Simulation summary

Calculations on Zr8YN9 in I4/mmm with r2SCAN meta-GGA yield a magnetic moment of 0.00 μB/atom.
Calculations on CaBa3F8 in I4/mmm with HSE06 hybrid DFT yield a calculated minimum direct energy gap of 8.73 eV.
With r²SCAN+rVV10, we obtain for EuIn11Ge6Te35I in P1 (remark: the magnetic order is undecided) a largest atomic magnetic moment of 6.88 μB, a μ_0M of 0.04 T and an energy of the lowest non-ferromagnetic order relative to the ferromagnetic state of 0.0 meV per magnetic atom.
Calculations on Ta6AlGd5Ca12O36 in P-1 with r2SCAN meta-GGA yield a cell volume per atom of 12.9 A^3/atom.
With r2SCAN meta-GGA, we obtain for CuTiHf in P63/mmc a D_calc of 9.42 g cm⁻³, an energy relative to competing phases of 172 meV/atom, an E_coh of 4.94 eV atom⁻¹ and a total DOS at the Fermi energy of 0.80 per eV per atom.
With r2SCAN meta-GGA, we obtain for ZrMgLu2N4 (100) in I4/mmm a surface formation energy of 1.24 J/m2.
Calculations on CuYLaPO2 in P63mc with HSE06 hybrid DFT yield a calculated minimum direct energy gap of 1.08 eV and a calculated band gap with SOC of 1.07 eV.
With r²SCAN+U, we obtain for Mo2BeO4 (010) in Pnma a surface formation energy of 1.90 J/m2.
Calculations on OsNdB4 (110) in Pbam with r2SCAN meta-GGA yield a surface formation energy of 2.49 J/m2.
Calculations on MgTe2O5 in Pbcn with HSE06 hybrid DFT yield a calculated bandgap energy of 3.34 eV.
Calculations on Ca3SrLi6P2N8 in P-3m1 with r2SCAN meta-GGA yield a D_calc of 3.13 g cm⁻³, an energy relative to competing phases of 33 meV/atom and an E_coh of 4.10 eV atom⁻¹.
With the study of a defect (r²SCAN+rVV10, against HSE06's band edges), we obtain for interstitial H in BaAg2SiSe4 in P3121 a defect formation energy at mid-gap under the most favorable growth conditions of 0.95 eV.
With the study of adsorption in HSE06+D4 (starting from r²SCAN's structures), we obtain for the (10-11) surface of Pt4GeAs7 in R3 (remark: on one of two sides that nearly tie) a HSE06-D4 E_ad of H of -0.53 eV, a HSE06-D4 E_ad of S of -0.31 eV and a ΔE_H* − ΔE_S* at the HSE06-D4 level of -0.22 eV.
With r2SCAN meta-GGA, we obtain for Ni6TaTe2 in I4mm a cell volume per atom of 14.8 A^3/atom.
With r2SCAN meta-GGA, we obtain for Ti3Sc2RbN6 in P21/m a cell volume per atom of 14.7 A^3/atom.
With r2SCAN meta-GGA, we obtain for In14ZnMnNaAs16 (011) in C2 a surface formation energy of 0.53 J/m2.
With r²SCAN+U, with faces that a learned potential relaxed and DFT didn't, we obtain for Mo3NaKO10 in Pnma a formation energy of a 5 nm nanoparticle from MLIP-relaxed slabs (no DFT relaxation) of -1.990 eV atom⁻¹.
Calculations on LaC7 (001) in C2/m with r²SCAN+D4 yield a work function Φ of 3.50 eV.
Calculations on NiMgAs in F-43m with r²SCAN+rVV10 yield a cell volume per atom of 15.6 A^3/atom.
With r2SCAN meta-GGA, we obtain for CaCrO3 in Pnma a shear modulus G of 109 GPa and an elastic modulus (E) of 276 GPa.
Calculations on Cr2AgSe4 in R-3m with r2SCAN meta-GGA yield a largest atomic magnetic moment of 2.95 μB, a μ_0M of 0.38 T, an abs((N_↑ − N_↓)/(N_↑ + N_↓)) at E_F of 65 % and an energy of the lowest non-ferromagnetic order relative to the ferromagnetic state of 7 meV per magnetic atom.
Calculations on VScO4 (010) in Cmcm with r²SCAN+rVV10 (remark: about 0.7 eV less on a face of like energy) yield a semilocal IP of 8.87 eV and a semilocal EA of 5.43 eV.
With r2SCAN meta-GGA, we obtain for La2SeS2 in Pnma a heat of formation of -2.47 eV atom⁻¹.
Calculations on BiMg2InO6 in R3 with HSE06 hybrid DFT yield a cell volume per atom of 11.8 A^3/atom.